orthorhombic ScSAt (space group Pmmn)
functional: r2SCAN+rVV10
layer thickness between outermost nuclei: 6.43 Å
layer strain when freed: 0.0 %
layer spacing in the crystal: 9.21 Å
shortest contact between layers: 4.26 Å

orthorhombic silicon arsenide (space group Cmc21)
functional: r2SCAN+rVV10
layer thickness between outermost nuclei: 4.80 Å
layer spacing in the crystal: 7.10 Å
shortest contact between layers: 3.79 Å

trigonal SbTe2 (space group P-3m1)
functional: r2SCAN+rVV10
layer thickness between outermost nuclei: 3.64 Å
layer strain when freed: -1.0 %
layer spacing in the crystal: 6.48 Å
shortest contact between layers: 3.66 Å

In2VCl2F2 (space group C2/m)
functional: r2SCAN+U+rVV10
layer thickness between outermost nuclei: 3.68 Å
layer spacing in the crystal: 6.73 Å
shortest contact between layers: 3.72 Å

Ag2HfTe3 (space group P21/m)
functional: r2SCAN+rVV10
layer thickness between outermost nuclei: 3.86 Å
layer strain when freed: 0.0 %
layer spacing in the crystal: 6.83 Å
shortest contact between layers: 3.87 Å

Ge2VBr6 (space group C2/m)
functional: r2SCAN+U+rVV10
layer thickness between outermost nuclei: 3.31 Å
layer spacing in the crystal: 6.29 Å
shortest contact between layers: 3.82 Å

monoclinic C16H14K2N6O5 (space group C2)
functional: r2SCAN+rVV10
layer thickness between outermost nuclei: 16.10 Å
layer spacing in the crystal: 16.49 Å
shortest contact between layers: 2.34 Å

triclinic ordered GeSe0.75S0.25 (space group P-1)
functional: r2SCAN+rVV10
layer thickness between outermost nuclei: 2.59 Å
layer spacing in the crystal: 5.43 Å
shortest contact between layers: 3.36 Å

orthorhombic ordered TiBr0.5Cl1.5 (space group Pmn21)
functional: r2SCAN+U+rVV10
layer thickness between outermost nuclei: 2.98 Å
layer strain when freed: 0.0 %
layer spacing in the crystal: 5.96 Å
shortest contact between layers: 3.70 Å

rhombohedral VTa3Se8 (space group R-3m)
functional: r2SCAN+rVV10
layer thickness between outermost nuclei: 3.25 Å
layer strain when freed: 0.0 %
layer spacing in the crystal: 6.38 Å
shortest contact between layers: 3.75 Å

triclinic C9H10HoNO9 (space group P-1)
functional: r2SCAN+rVV10
layer thickness between outermost nuclei: 14.72 Å
layer spacing in the crystal: 9.73 Å
shortest contact between layers: 1.76 Å

monoclinic RhGaF6 (space group C2/m)
functional: r2SCAN+rVV10
layer thickness between outermost nuclei: 2.49 Å
layer spacing in the crystal: 4.10 Å
shortest contact between layers: 2.86 Å